crystal	space group	case	method	remark	substitutional energy [eV]
CuGaTe₂	R3m	lead atom occupying a copper lattice site, 1 out of 7	PET-OMat-S (machine-learned potential)	-	0.82
B4N3P	Cm	C substituting for N (site 2 of 3), 1 in 15	DFT-PBEsol	-	2.44
TaNbWSi₆	P2	indium atom occupying a silicon lattice site (next to 1 Nb, 9 Si, 1 Ta and 3 W), 1 out of 24	DFT-r2SCAN	doubtful: it includes the strain energy of another functional's geometry	1.79
InGa₂Al₅N₈	P-42m	mercury atom occupying an aluminum lattice site (site 2 of 2), 1 out of 10	DFT-r2SCAN	doubtful: it includes the strain energy of another functional's geometry	7.60
TaNbO₅	Pm	zirconium atom occupying a niobium lattice site, 1 out of 4	DFT-PBEsol	-	0.13
Ga₅AlAs₆	P3m1	silicon atom occupying a gallium lattice site (site 3 of 5), 1 out of 15	DFT-PBEsol	-	1.19
Hf2Zr3S10	-	P substituting for S (site 2 of 5) in a sheet, 1 in 20	PET-OMat-S (machine-learned potential)	-	2.51
6H-SiC	P6₃mc	aluminum atom occupying a silicon lattice site (site 1 of 3), 1 out of 24	DFT (LDA)	doubtful: it includes the strain energy of another functional's geometry	1.77
alpha′-Ag₃In	-	lead atom occupying an indium lattice site, 1 out of 8	DFT (LDA)	doubtful: it includes the strain energy of another functional's geometry	0.81
SnGe₅N₈	R-3m	oxygen atom occupying a nitrogen lattice site (next to 4 Ge), 1 out of 16	PBE+D3	doubtful: it includes the strain energy of another functional's geometry	-1.63
H-phase Ti₂AlN	-	lead atom occupying an aluminum lattice site, 1 out of 8	MACE-MPA-0 (machine-learned potential)	-	0.94
HfZrO₄	P-4m2	fluorine atom occupying an oxygen lattice site (next to 2 Zr), 1 out of 16	LAK	doubtful: it includes the strain energy of another functional's geometry	1.91
InGaAl₂N₄	P-42m	magnesium atom occupying an indium lattice site, 1 out of 4	DFT-r2SCAN	doubtful: it includes the strain energy of another functional's geometry	-0.09
SnGeSTe	R3m	antimony atom occupying a tellurium lattice site, 1 out of 7	PET-OMat-S (machine-learned potential)	-	0.68
CsRb₃H₄	Pm-3m	barium atom occupying a cesium lattice site, 1 out of 4	PBE+D3(BJ)	doubtful: it includes the strain energy of another functional's geometry	0.05
1T-SnSSe	-	chlorine atom occupying a sulfur lattice site, 1 out of 9	PBE+D3(BJ)	-	-0.41